amorphous InGaZnO4, O atom (bonded to 2 In and 2 Ga; 3.98 Å from the defect) at interstitial H (charge -1; as H on metal; nearest metals Ga at 1.6 Å, In at 2.1 Å, In at 2.7 Å, Zn at 3.3 Å and In at 3.4 Å)
functional: DFT (r2SCAN)
remark: such values missed their lab check; a learned potential made the glass; usually not the lowest form at this charge
¹⁷O C_Q: 2.40 MHz
electric-field-gradient (EFG) asymmetry η: 0.42

amorphous In-Ga-Zn oxide (In:Ga:Zn = 2:1:1), O atom (bonded to 2 In, 1 Ga and 1 Zn at 1.92 to 2.33 Å), defect-free, quenched sample 6
functional: LAK on r²SCAN geometries
remark: such values missed their lab check; a learned potential made the glass
¹⁷O C_Q: 2.48 MHz

a-In–Ga–Zn–O with cation ratio In:Ga:Zn = 3:1:1, O atom (bonded to 2 In and 1 Ga; 2.69 Å from the defect) at interstitial H (charge +1; as a hydroxyl; nearest metals Zn at 2.4 Å, In at 2.6 Å, Ga at 2.7 Å, In at 3.1 Å and In at 3.1 Å)
functional: LAK on r²SCAN geometries
remark: such values missed their lab check; a learned potential made the glass; the sign means little, as η is near 1
¹⁷O C_Q: -4.45 MHz

amorphous Ga2O3, O atom (bonded to 3 Ga; 2.54 Å from the defect) at an O vacancy (charge +2; the missing O was bonded to 3 Ga; nearest metals Ga at 1.7 Å, Ga at 2.0 Å, Ga at 2.0 Å, Ga at 3.0 Å and Ga at 3.5 Å)
functional: HSE06 on r²SCAN geometries
remark: such values missed their lab check; a learned potential made the glass; includes a lasting rearrangement of the glass
¹⁷O C_Q: 6.41 MHz

amorphous In2O3, O atom (bonded to 3 In; 2.90 Å from the defect) at interstitial H (charge -1; as H on metal; nearest metals In at 1.8 Å, In at 2.0 Å, In at 2.5 Å, In at 3.3 Å and In at 3.7 Å)
functional: DFT (r2SCAN)
remark: such values missed their lab check; a learned potential made the glass; usually not the lowest form at this charge
¹⁷O C_Q: 3.61 MHz
electric-field-gradient (EFG) asymmetry η: 0.48

amorphous indium zinc oxide with an atomic In:Zn ratio of 5:1, O atom (bonded to 4 In; 4.00 Å from the defect) at an O vacancy (charge 0; the missing O was bonded to 3 In; nearest metals In at 1.9 Å, In at 2.5 Å, In at 2.5 Å, In at 3.1 Å and In at 3.3 Å)
functional: DFT (r2SCAN)
remark: such values missed their lab check; a learned potential made the glass; it may ionize in a larger cell
¹⁷O C_Q: 2.67 MHz
electric-field-gradient (EFG) asymmetry η: 0.69

amorphous indium gallium oxide with an atomic In:Ga ratio of 3:1, O atom (bonded to 2 In and 1 Ga; 3.12 Å from the defect) at interstitial H (charge +1; as a hydroxyl; nearest metals In at 2.8 Å, Ga at 2.9 Å, In at 2.9 Å, In at 3.1 Å and In at 3.1 Å)
functional: DFT (r2SCAN)
remark: such values missed their lab check; a learned potential made the glass; includes a lasting rearrangement of the glass; the sign means little, as η is near 1
¹⁷O C_Q: 4.73 MHz
electric-field-gradient (EFG) asymmetry η: 0.90

amorphous indium gallium oxide with an atomic In:Ga ratio of 2:1, O atom (bonded to 1 In and 2 Ga; 2.89 Å from the defect) at an O vacancy (charge +2; the missing O was bonded to 1 In and 2 Ga; nearest metals Ga at 2.1 Å, In at 2.4 Å, Ga at 2.6 Å, In at 3.3 Å and In at 3.3 Å)
functional: DFT (r2SCAN)
remark: such values missed their lab check; a learned potential made the glass; the sign means little, as η is near 1
¹⁷O C_Q: -4.47 MHz
electric-field-gradient (EFG) asymmetry η: 0.98

a-In–Ga–Zn–O with cation ratio In:Ga:Zn = 4:2:3, O atom (of a hydroxyl; neighbours Zn at 2.02 Å (which has 4 O), In at 2.29 Å (6 O), Zn at 2.32 Å (5 O); H at 0.970 Å; 0.97 Å from the defect) at interstitial H (charge +1; as a hydroxyl; nearest metals Zn at 2.3 Å, Zn at 2.6 Å, Zn at 2.7 Å, In at 2.8 Å and In at 2.8 Å)
functional: DFT (r2SCAN)
remark: such values missed their lab check; a learned potential made the glass
¹⁷O C_Q: -6.29 MHz
electric-field-gradient (EFG) asymmetry η: 0.74

a-In–Ga–Zn–O with cation ratio In:Ga:Zn = 1:1:2, O atom (bonded to 1 Ga and 3 Zn; 3.28 Å from the defect) at an O vacancy holding one H (charge +1; as H on metal; the missing O was bonded to 1 In, 1 Ga and 2 Zn; nearest metals Zn at 1.9 Å, Ga at 1.9 Å, In at 2.2 Å, Zn at 2.4 Å and In at 3.4 Å)
functional: LAK on r²SCAN geometries
remark: such values missed their lab check; a learned potential made the glass
¹⁷O C_Q: 2.09 MHz

amorphous In-Ga-Zn oxide (In:Ga:Zn = 3:1:2), O atom (bonded to 1 In, 1 Ga and 1 Zn; 1.62 Å from the defect) at an O vacancy holding two H (charge +2; as one H on metal and a hydroxyl; the missing O was bonded to 2 In, 1 Ga and 1 Zn; nearest metals In at 2.0 Å, In at 2.2 Å, Ga at 2.2 Å, Zn at 2.9 Å and Ga at 3.4 Å)
functional: DFT (r2SCAN)
remark: such values missed their lab check; a learned potential made the glass
¹⁷O C_Q: 3.24 MHz
electric-field-gradient (EFG) asymmetry η: 0.39

amorphous gallium zinc oxide with an atomic Ga:Zn ratio of 1:1, O atom (bonded to 1 Ga and 2 Zn; 3.77 Å from the defect) at an O vacancy (charge 0; the missing O was bonded to 1 Ga and 3 Zn; nearest metals Ga at 1.6 Å, Zn at 1.8 Å, Zn at 2.5 Å, Zn at 2.7 Å and Ga at 3.6 Å)
functional: DFT (r2SCAN)
remark: such values missed their lab check; a learned potential made the glass
¹⁷O C_Q: 5.19 MHz
electric-field-gradient (EFG) asymmetry η: 0.42